DFT results

polar orthorhombic HfO2 in Pca2_1, orthorhombic, Lu dopant on a Hf site, charge 0, spin 1/2, about C1 symmetry, nucleus: O with 3 Hf at 2.12 to 2.24 Å and 1 O at 2.34 Å, with the most spin by r2SCAN on HSE06 geometries (remark: a lower, rearranged state exists; the defect's images may have set the spin's place; the electron may be partly the host's own; in a test radical the isotropic part was over 25% off the all-electron value) → a_iso(¹⁷O) -71.4 MHz, anisotropic ¹⁷O hyperfine coupling constant b (A∥ = a + 2b) -73.7 MHz